Calculated properties

Task: estimate the CHGNet 0.3.0 (machine-learned potential) result for a (110) slab of sinoite (disilicon dinitride oxide) (slab thickness = 9.4 Å).
Answer: surface energy γ 1.58 J/m2

Q: What does PET-OMat-S (machine-learned potential) give for orthorhombic B2HfTi(100) (Pmn21) (slab thickness = 6.2 Å)?
A: The surface energy γ is 2.82 J/m2.